CsK3Zn2Se4 [Cm, no. 8] was studied in PET-MAD-S 1.6 (machine-learned potential), where its formation energy from the elements equals -1.24 eV atom⁻¹.
SrPdO3 [Cmcm, no. 63] was studied in SevenNet-0+D3(BJ) (machine-learned potential) (remark: doubtful: it relaxed to a cell whose proportions differ from the given one's by over 8%), where its formation energy from the elements equals -1.50 eV atom⁻¹.
Within r2SCAN, In2B2As3Sb [Cm, no. 8] is found to have a formation energy from the elements of 0.10 eV atom⁻¹.
Cs3AsS3 [R3m, no. 160] was studied in PET-MAD-S 1.6+D3(BJ) (machine-learned potential), where its formation energy from the elements equals -1.16 eV atom⁻¹.
Within rVV10, Sn2TeSe6 [P-31m] is found to have a formation energy from the elements of -0.19 eV atom⁻¹.
SrCo3O4 [P4/mmm] was studied in r2SCAN (remark: doubtful), where its formation energy from the elements equals -1.47 eV atom⁻¹.
LaZrNi2Ge2 [P-3m1, no. 164] was studied in optPBE-vdW, where its formation energy from the elements equals -0.77 eV atom⁻¹.
Within mBEEF, PtAg5 [Cmmm, no. 65] is found to have a formation energy from the elements of 0.02 eV atom⁻¹.
Within r2SCAN, Hf2PdAg [Fm-3m, no. 225] is found to have a formation energy from the elements of -0.21 eV atom⁻¹.
MgHgSeTe [P3m1, no. 156] was studied in LDA (remark: doubtful: it includes the strain energy of another functional's geometry), where its formation energy from the elements equals -0.57 eV atom⁻¹.
TiMnRhGe [F-43m] was studied in PET-OMat-S (machine-learned potential), where its formation energy from the elements equals -0.59 eV atom⁻¹.
CaCu2Se2 [P-3m1] was studied in PBEsol, where its formation energy from the elements equals -0.84 eV atom⁻¹.
Within optB88-vdW, Ca2AlSi3 [Imm2, no. 44] is found to have a formation energy from the elements of -0.40 eV atom⁻¹.
AuNiTe2 [R-3m, no. 166] was studied in SevenNet-l3i5 (machine-learned potential), where its formation energy from the elements equals -0.04 eV atom⁻¹.
TiWIrAl3 [Amm2, no. 38] was studied in PBEsol, where its formation energy from the elements equals -0.44 eV atom⁻¹.
Within r2SCAN+SOC, Ge3Si11 [R3m, no. 160] (remark: doubtful: it includes the strain energy of another functional's geometry) is found to have a formation energy from the elements of 0.01 eV atom⁻¹.
Within MACE-MPA-0 (machine-learned potential), MgRh2NiC [P4/mmm, no. 123] is found to have a formation energy from the elements of -0.26 eV atom⁻¹.
Within SCAN+rVV10, yttrium orthoscandate [R3c, no. 161] is found to have a formation energy from the elements of -3.97 eV atom⁻¹.
SnBi2S2Te2 [R3m] was studied in r2SCAN+rVV10, where its formation energy from the elements equals -0.37 eV atom⁻¹.
Within SCAN+rVV10, Zr4AlGe [I422, no. 97] is found to have a formation energy from the elements of -0.63 eV atom⁻¹.
Within SCAN, Ba2ScAsS5O [I4mm, no. 107] (remark: doubtful: it includes the strain energy of another functional's geometry) is found to have a formation energy from the elements of -1.63 eV atom⁻¹.
RbLiTiF6 [P312, no. 149] was studied in HSE06, where its formation energy from the elements equals -3.42 eV atom⁻¹.
Si5C [P3m1, no. 156] was studied in optPBE-vdW, where its formation energy from the elements equals 0.26 eV atom⁻¹.
Within AM05, CaCdCu [P4/nmm] (remark: doubtful: it includes the strain energy of another functional's geometry) is found to have a formation energy from the elements of -0.10 eV atom⁻¹.
BaAg5 [P6/mmm, no. 191] was studied in HSE06, where its formation energy from the elements equals -0.16 eV atom⁻¹.
CsMg4PAs2 [P4/mmm, no. 123] was studied in vdW-DF3-opt1, where its formation energy from the elements equals -0.72 eV atom⁻¹.
Within rev-vdW-DF2, La2HfZrN2O4 [C2, no. 5] (remark: doubtful: it includes the strain energy of another functional's geometry) is found to have a formation energy from the elements of -3.05 eV atom⁻¹.
ScTiIr2 [Cmmm] was studied in r2SCAN, where its formation energy from the elements equals -1.00 eV atom⁻¹.
Within PET-MAD-S 1.6 (machine-learned potential), Al6BAs7 [R3m, no. 160] is found to have a formation energy from the elements of -0.44 eV atom⁻¹.
ZnGdPtGe2 [I-4m2, no. 119] was studied in PBEsol, where its formation energy from the elements equals -0.72 eV atom⁻¹.
Within PBEsol, barium disulfide [Immm, no. 71] is found to have a formation energy from the elements of -1.44 eV atom⁻¹.
Mg2YPt2 [I4/mmm, no. 139] was studied in MS0, where its formation energy from the elements equals -0.90 eV atom⁻¹.